Computed values

Formula, Symmetry, Theory, Formation energy per atom [eV atom⁻¹]
Sr₂Ag₂Te, "P3̄m1, trigonal", r²SCAN+rVV10, -0.94